With rev-vdW-DF2, we obtain for Fe(C11H18NS)(C5H5) as a crystalline solid (molecular solid with P21/c symmetry, 4-formula-unit primitive cell, idealized ordered version of a disordered crystal) a mean Fe-C bond length of 2.038 Å, a shortest intermolecular C-H contact of 2.65 Å, a shortest intermolecular H-H contact of 2.12 Å and a shortest intermolecular S-H contact of 2.89 Å.
With rev-vdW-DF2, we obtain for solid Fe(C5H4I)(C5H5) (C5H4I has SMILES Ic1cc[cH-]c1) (molecular crystal, space group Pc, 4 formula units per primitive cell) a mean Fe-C bond length of 2.034 Å, a shortest intermolecular C-H contact of 2.55 Å, a shortest intermolecular C-C contact of 3.24 Å, a shortest intermolecular I-I contact of 3.86 Å and a shortest intermolecular Fe-C contact of 4.23 Å.